Formula	Symmetry	Case	Functional	Remark	Result	experiment
KCuZrSe3	Cmcm	-	HSE06 hybrid DFT	-	volume per atom 24.6 A^3/atom	-
C2SCl4	#5	-	r²SCAN+rVV10	-	mass density 2.18 g/cc; energy above the convex hull of competing phases 195 meV per atom; E_coh per atom 3.45 eV/atom	-
SrHCl	P4/nmm	-	HSE06 hybrid DFT	-	calculated direct band gap 5.11 eV; mass density 3.49 g/cc; energy above the convex hull of competing phases -37 meV per atom	density = 3.52 g/cm³ (PbFCl type)
NaCr3O8	#12	-	DFT (PBE)	-	largest atom-resolved magnetic moment 2.07 μ_B; μ_0M_s 0.00 T; magnetic energy difference ΔE = E_other − EFM (lowest-energy other order) -24 meV per magnetic atom	-
FeTi2VO7	#2	-	r²SCAN+U	the magnetic order is undecided	largest atom-resolved magnetic moment 3.85 μ_B; μ_0M_s 0.00 T; magnetic energy difference ΔE = E_other − EFM (lowest-energy other order) -75 meV per magnetic atom	-
NiScO3	#12	-	r²SCAN+U	-	net spin moment 0.00 μB per atom	-
Cu2Mg2Se2S	R3m	-	PBEsol, quasi-harmonic to first order	-	PBEsol coefficient of linear thermal expansion (CLTE) at 300 K, averaged over the three axes 19.4 ×10⁻⁶ K⁻¹; average Grüneisen parameter at 300 K (PBEsol) 1.97; isochoric thermal pressure coefficient at 300 K calculated with the PBEsol functional 4.42 MPa/K	-
Co3Cr5O12	#146	-	DFT (PBE)	-	volume per atom 9.4 A^3/atom	-
ZnBe2N2	#115	-	r²SCANh	-	calculated VBM–CBM gap 4.21 eV	-
Li2Cd2Se3	#115	spin-unpolarized	r2SCAN meta-GGA	-	compression modulus 44 GPa	-
Cs2CoCl6	#225	-	r²SCAN+U	-	largest atom-resolved magnetic moment 0.13 μ_B; μ_0M_s 0.04 T; spin polarization ratio at the Fermi energy (absolute value) 98 %; magnetic energy difference ΔE = E_other − EFM (lowest-energy other order) 6 meV per magnetic atom	-
Li4Si	#164	-	HSE06 hybrid DFT	-	mass density 0.98 g/cc	-
Mg2TaN3	#36	-	HSE06 hybrid DFT	-	calculated direct band gap 4.33 eV	-
NiMnS2	#166	-	HSE06 hybrid DFT	-	largest atom-resolved magnetic moment 4.36 μ_B; μ_0M_s 0.00 T; magnetic energy difference ΔE = E_other − EFM (lowest-energy other order) 0.0 meV per magnetic atom	-
Cs2Zn3SnP4	#8	-	HSEsol	-	formation enthalpy -0.39 eV/atom	-
CaAuSi	P-6m2	-	r2SCAN meta-GGA	-	mass density 6.89 g/cc; energy above the convex hull of competing phases 32 meV per atom; E_coh per atom 4.10 eV/atom; electronic DOS g(EF) 0.36 per eV per atom	-